{"compound": "monoclinic SnSi₂Ge₂", "space_group": "Cm", "method": "r2SCAN", "mean distance from Ge to its 4 nearest neighbours [Å]": 2.471, "mean distance from Si to its 4 nearest neighbours [Å]": 2.462}
{"compound": "monoclinic SiGeN₂O", "space_group": "Cc", "method": "r2SCAN", "mean distance from Ge to its 4 nearest neighbours [Å]": 1.810, "mean distance from Si to its 4 nearest neighbours [Å]": 1.701}
{"compound": "SnSi2GeO8", "space_group": "C2", "method": "PBEsol", "mean distance from Ge to its 4 nearest neighbours [Å]": 1.743, "mean distance from Sn to its 4 nearest neighbours [Å]": 1.945}
{"compound": "orthorhombic Cu₄Zn₂ZrGeS₈", "space_group": "Amm2", "method": "PBEsol", "mean distance from Ge to its 4 nearest neighbours [Å]": 2.286}
{"compound": "monoclinic GeSi₅", "space_group": "P2₁/m", "method": "r2SCAN", "mean distance from Ge to its 4 nearest neighbours [Å]": 2.396}
{"compound": "monoclinic Zn₂SiGeN₄", "space_group": "P2₁", "method": "PBE", "mean distance from Ge to its 4 nearest neighbours [Å]": 1.891, "mean distance from Si to its 4 nearest neighbours [Å]": 1.772}
{"compound": "monoclinic GeCSi₁₀", "space_group": "Cm", "method": "PBE", "mean distance from Ge to its 4 nearest neighbours [Å]": 2.318, "mean distance from C to its 4 nearest neighbours [Å]": 2.083}
{"compound": "orthorhombic Si₂GeO₆", "space_group": "C222", "method": "r2SCAN", "mean distance from Ge to its 4 nearest neighbours [Å]": 1.727}
{"compound": "monoclinic HfGeSi₄N₈", "space_group": "Pm", "method": "PBEsol", "mean distance from Ge to its 4 nearest neighbours [Å]": 1.827, "mean distance from Hf to its 4 nearest neighbours [Å]": 1.975}
{"compound": "monoclinic SnSi₄GeC₄", "space_group": "Cm", "method": "PBE", "mean distance from Ge to its 4 nearest neighbours [Å]": 2.338, "mean distance from C to its 4 nearest neighbours [Å]": 2.001}
{"compound": "GeBiSbTe4", "space_group": "P2", "method": "PBE", "mean distance from Ge to its 4 nearest neighbours [Å]": 2.920}
{"compound": "orthorhombic SnGeSi₈C₁₀", "space_group": "C222", "method": "PBE", "mean distance from Ge to its 4 nearest neighbours [Å]": 1.979}